First-principles data

Within DFT (r2SCAN), GdCa2O3 (P-3m1) is found to have a shear modulus of 83.0 GPa, a Young's modulus of 205 GPa, a Poisson ratio of 0.23, a density of 5.65 g/cm³, a hydrostatic bulk modulus of 129 GPa and a universal anisotropy index of 0.15.
Within DFT (r2SCAN), Al2CoFe (Pmma) is found to have a shear modulus of 97.3 GPa, a Young's modulus of 236 GPa, a Poisson ratio of 0.21, a density of 5.94 g/cm³, a hydrostatic bulk modulus of 138 GPa and a universal anisotropy index of 1.2.
Bi2MgBa2 (Ibam) was studied in r²SCAN+rVV10, where its shear modulus equals 15.8 GPa, its Young's modulus equals 40.5 GPa, its Poisson ratio equals 0.29, its density equals 6.08 g/cm³, its hydrostatic bulk modulus equals 31.5 GPa and its universal anisotropy index equals 0.37.
Mg3AuZn8 (R3m) was studied in DFT (r2SCAN), where its shear modulus equals 40.5 GPa, its Young's modulus equals 105 GPa, its Poisson ratio equals 0.29, its density equals 7.03 g/cm³, its hydrostatic bulk modulus equals 85.3 GPa and its universal anisotropy index equals 0.51.
NbTiAs2 (P-3m1) was studied in DFT (r2SCAN), where its shear modulus equals 72.9 GPa, its Young's modulus equals 185 GPa, its Poisson ratio equals 0.27, its density equals 6.79 g/cm³, its hydrostatic bulk modulus equals 133 GPa and its universal anisotropy index equals 2.1.
Within DFT (r2SCAN), Ti3C2N (Immm) is found to have a shear modulus of 214 GPa, a Young's modulus of 510 GPa, a Poisson ratio of 0.19, a density of 5.08 g/cm³, a hydrostatic bulk modulus of 276 GPa and a universal anisotropy index of 0.00.
Th3PN3 (R-3) was studied in DFT (r2SCAN), where its shear modulus equals 51.7 GPa, its Young's modulus equals 134 GPa, its Poisson ratio equals 0.29, its density equals 8.62 g/cm³, its hydrostatic bulk modulus equals 106 GPa and its universal anisotropy index equals 0.27.
Within DFT (r2SCAN), Al4GaPd3La2 (P-4m2) is found to have a shear modulus of 24.7 GPa, a Young's modulus of 68.4 GPa, a Poisson ratio of 0.38, a density of 6.46 g/cm³, a hydrostatic bulk modulus of 98.5 GPa and a universal anisotropy index of 0.77.